DFT results

| formula | symmetry | system | method | remark | result |
|---|---|---|---|---|---|
| HfZr2N3(100) | C2/m, No. 12 | 20.6 Å thick layer | rev-vdW-DF2 | - | density of electronic states g(E) within roughly 0.2 eV on either side of the Fermi level 0.354 states/eV per atom |
| NiFe(11-20) | R-3m, No. 166 | 7.4 Å thick layer | PBEsol | - | density of electronic states g(E) within roughly 0.2 eV on either side of the Fermi level 1.049 states/eV per atom; spin polarisation of the electronic states near the Fermi level -65.21 %; largest on-site spin moment 2.886 μ_B |
| Mo3Ru3Co(11-20) | R3m, No. 160 | 6.7 Å thick layer | PBEsol | - | density of electronic states g(E) within roughly 0.2 eV on either side of the Fermi level 1.170 states/eV per atom; spin polarisation of the electronic states near the Fermi level -4.95 %; largest on-site spin moment 1.044 μ_B |
| TiTaGe2 | Amm2 | (010) surface, 6.0 Å film | PBEsol | - | density of electronic states g(E) within roughly 0.2 eV on either side of the Fermi level 0.914 states/eV per atom |
| Al2Cu | - | (110) slab, approximately 12 Å thick | revPBE | - | density of electronic states g(E) within roughly 0.2 eV on either side of the Fermi level 0.344 states/eV per atom |
| CuCoAl2 | P4/mmm | - | RPBE | - | density of electronic states g(E) within roughly 0.2 eV on either side of the Fermi level 0.465 states/eV per atom; average v_F 4.477 10⁵ m/s |
| C49-titanium disilicide(001) | - | 8.9 Å thick layer | LDA | doubtful | density of electronic states g(E) within roughly 0.2 eV on either side of the Fermi level 0.350 states/eV per atom |
| Si2CGe(11-20) | P3m1, No. 156 | 5.2 Å thick layer | PBE | - | density of electronic states g(E) within roughly 0.2 eV on either side of the Fermi level 0.254 states/eV per atom |
| hcp zinc metal(0001) | P6_3/mmc, No. 194 | 9.9 Å thick layer | PBE+D3(BJ) | doubtful | density of electronic states g(E) within roughly 0.2 eV on either side of the Fermi level 0.180 states/eV per atom |
| VMnC | I-4m2, No. 119 | - | PW91 | - | density of electronic states g(E) within roughly 0.2 eV on either side of the Fermi level 0.828 states/eV per atom |
| WMo2 | P-3m1 | (10-10) surface, 7.6 Å film | PBE | - | density of electronic states g(E) within roughly 0.2 eV on either side of the Fermi level 0.855 states/eV per atom |
| ordered NiSe0.5S0.5(11-20) | P-6m2, No. 187 | 3.6 Å thick layer | RPBE | - | density of electronic states g(E) within roughly 0.2 eV on either side of the Fermi level 1.032 states/eV per atom |
| elemental iron | - | (111) slab, approximately 7 Å thick | LDA (VWN) | - | density of electronic states g(E) within roughly 0.2 eV on either side of the Fermi level 1.361 states/eV per atom; spin polarisation of the electronic states near the Fermi level 13.00 %; largest on-site spin moment 2.583 μ_B |
| MgCuAl2 | Cmcm | (001) surface, 14.2 Å film | PBEsol | - | density of electronic states g(E) within roughly 0.2 eV on either side of the Fermi level 0.381 states/eV per atom |
| NbWS4 | Cm, No. 8 | - | PBE+D3(BJ) | - | density of electronic states g(E) within roughly 0.2 eV on either side of the Fermi level 0.447 states/eV per atom |
| La2Ni2In(100) | P4/mbm, No. 127 | 3.8 Å thick layer | PBEsol | doubtful | density of electronic states g(E) within roughly 0.2 eV on either side of the Fermi level 0.748 states/eV per atom |
| B27 titanium monosilicide(100) | - | 13.1 Å thick layer | PBEsol | - | density of electronic states g(E) within roughly 0.2 eV on either side of the Fermi level 0.565 states/eV per atom |
| CdI2-type iron diiodide | - | isolated sheet, 2-layer slab | rev-vdW-DF2 | not the ground state | density of electronic states g(E) within roughly 0.2 eV on either side of the Fermi level 1.105 states/eV per atom; spin polarisation of the electronic states near the Fermi level -96.76 %; largest on-site spin moment 3.361 μ_B |
| NbRh(110) | P4/mmm, No. 123 | 4.0 Å thick layer | optB88-vdW | - | density of electronic states g(E) within roughly 0.2 eV on either side of the Fermi level 1.203 states/eV per atom |
| AlB2-type VB2 | P6/mmm | (11-20) surface, 9.0 Å film | optB86b-vdW | - | density of electronic states g(E) within roughly 0.2 eV on either side of the Fermi level 0.451 states/eV per atom |
| TaS2 | R-3m | - | RPBE | - | density of electronic states g(E) within roughly 0.2 eV on either side of the Fermi level 0.477 states/eV per atom; average v_F 5.402 10⁵ m/s |
| Cu3Ti-type Cu3Sn(100) | - | 4.2 Å thick layer | PBE+D3 | - | density of electronic states g(E) within roughly 0.2 eV on either side of the Fermi level 0.495 states/eV per atom |
| IrO2 | P42/mnm | (001) surface, 7.9 Å film | PBEsol | - | density of electronic states g(E) within roughly 0.2 eV on either side of the Fermi level 0.882 states/eV per atom |
| RuCuAl4(101) | P4/mmm, No. 123 | 10.0 Å thick layer | PBE | doubtful | density of electronic states g(E) within roughly 0.2 eV on either side of the Fermi level 0.473 states/eV per atom |
| 1T-titanium(IV) selenide | P-3m1, No. 164 | isolated sheet, number of layers: 1 | PBE+rVV10L | - | density of electronic states g(E) within roughly 0.2 eV on either side of the Fermi level 0.309 states/eV per atom |
| PdNiGeSi | Pmn21 | (010) surface, 10.9 Å film | PBEsol | - | density of electronic states g(E) within roughly 0.2 eV on either side of the Fermi level 0.411 states/eV per atom |
| cobalt disilicide | - | (111) slab, approximately 9 Å thick | PBEsol | - | density of electronic states g(E) within roughly 0.2 eV on either side of the Fermi level 0.653 states/eV per atom |
| Sc2Ta2GaAs | F222 | (110) surface, 9.1 Å film | r²SCAN+D3(BJ) | doubtful: the average over energy may be far from the value at the Fermi level itself, and can even change the other way | density of electronic states g(E) within roughly 0.2 eV on either side of the Fermi level 0.542 states/eV per atom |
| Cu3Bi2 | P-3m1, No. 164 | isolated sheet, number of layers: 1 | PBE+D3 | doubtful | density of electronic states g(E) within roughly 0.2 eV on either side of the Fermi level 0.345 states/eV per atom |
| ordered TaAs0.5P0.5(010) | Imm2, No. 44 | 10.2 Å thick layer | PBEsol | - | density of electronic states g(E) within roughly 0.2 eV on either side of the Fermi level 0.523 states/eV per atom |
| delta′-Ti2N | I41/amd | (001) surface, 6.6 Å film | r2SCAN | - | density of electronic states g(E) within roughly 0.2 eV on either side of the Fermi level 0.565 states/eV per atom |
| strontium disilicide(110) | I4_1/amd, No. 141 | 4.6 Å thick layer | vdW-DF-cx | - | density of electronic states g(E) within roughly 0.2 eV on either side of the Fermi level 0.334 states/eV per atom |